First-principles data

Within HSE06, interstitial H in amorphous In-Ga-Zn oxide (In:Ga:Zn = 1:3:6) (Fermi level at the conduction band minimum, against ½H2) (remark: a learned potential made the glass; not checked against measurements) is found to have a σ of the defect formation energy E^f over all sampled sites for q = +1 of 0.22 eV and a SD over sites of the formation energy E_f in the -1 charge state (non-hydride configurations excluded at -1) of 0.33 eV.